Formula; System; Theory; Remark; Energy of the initial state relative to the neutral dangling bond alone, H2 in the gas and a hole at the valence edge of GaN [eV]
•N≡Ga3 center near the Si₃N₄ interface with polar GaN surfaces; 0.9 Å into the GaN from interface 2, the N face, (000-1), of GaN against Si3N4, total charge +1, reaction: N-H + H on an anion → bare N + H2; HISS; "one path at one site in one model; an end point may not be fully relaxed; the path dips below its start; not checked against measurements"; -4.75
a Ga dangling bond (backed by three N) near the interface of Al2SiO5 on GaN(0001); 0.9 Å into the GaN from interface 1, the Ga face, (0001), of GaN against Al2SiO5, total charge +1, reaction: Ga-H + H on an anion → bare Ga + H2; DFT-HSE06; "one path at one site in one model; the reactants have a lower arrangement; not checked against measurements"; -2.36